Within hybrid DFT (HSE06), interstitial Mn in HfZrO4 (Cmmm) (remark: a lower state may be missing; a charge may not be stable; a further charge may be stable; this method missed its lab check) is found to have a lowest stable charge of -3 e.
Within hybrid DFT (HSE06), Na on Sb's site in stibnite Sb2S3 (Pnma) (on the 4c site with 6 S neighbours at a mean 2.84 Å) (remark: a lower state may be missing) is found to have a lowest stable charge of -2 e.
Within hybrid DFT (HSE06), the carbon interstitial in tetragonal ordered Ga<sub>0.5</sub>Al<sub>0.5</sub>Sb (P-4m2) (chemically ordered alloy) (remark: a charge may not be stable; a lower state may be missing; this method missed its lab check) is found to have a lowest stable charge of -2 e.